{"compound": "Sc4As3Se", "space_group": "Cmmm", "system": "S on the Se site (SSe), 1-in-4 replacement", "method": "HSE06 hybrid DFT", "substitutional energy [eV]": -0.35}
{"compound": "HfO2", "space_group": "C2/m", "system": "(001) surface, 8.1 Å film", "method": "DFT-LDA", "remark": "doubtful: it includes the strain energy of another functional's geometry", "γ_surf [J/m^2]": 1.74}
{"compound": "GaCuMg4", "space_group": "I422", "method": "r2SCAN meta-GGA", "lattice parameter a [Å]": 6.612, "c-axis lattice parameter [Å]": 5.180}
{"compound": "RhSrAs", "space_group": "P213", "system": "(001)-oriented surface, t_film = 6.5 Å", "method": "mBEEF", "remark": "doubtful: it includes the strain energy of another functional's geometry", "γ_surf [J/m^2]": 1.02}